Computed values

Crystal & Symmetry & System & Theory & Result \\
\hline
trigonal InTlBi2 & P3m1 & pressurized to 3 GPa & DFT-PBEsol & calculated energy band gap 0.00 eV \\
Pb6SSe3Te2 & Pm & -3% uniaxial strain along [001] & DFT-PBEsol & longest Se–neighbour distance in the first coordination sphere 3.092 Å; avg. transverse strain ε_T 1.076 % \\
monoclinic ordered Mg0.75Zn0.25O & C2/m & - & vdW-DF-C09 & volume per atom 9.6 Å^3/atom \\
tetragonal LaPdInO4 & I4mm & pressurized to 8 GPa & MACE-MPA-0 (machine-learned potential) & volume per atom 13.0 Å^3/atom \\